DFT results

O vacancy plus added NH near the interface between amorphous Al2O3 and the amorphous InGaZnO4 beneath it, depth in a-InGaZnO4 = 6.4 Å, relative to interface 1 | HISS (remark: one site in one model; the defect moves or rebonds away from this site; a lower structure may be missing; the passivant doesn't stay bonded at the defect; includes a wider rearrangement of the stack; an unsure charge correction; its depth differs with its charge; not checked against measurements) | dissociation energy into the defect plus a free NH radical (positive if bound), charge +2 conserved: 1.66 eV | energy released on binding a free NH radical with the Fermi level at the top of the amorphous InGaZnO4 valence band: 10.30 eV | binding energy with respect to the gas-phase NH radical (positive when bound) for a Fermi level in the middle of the amorphous InGaZnO4 band gap: 3.69 eV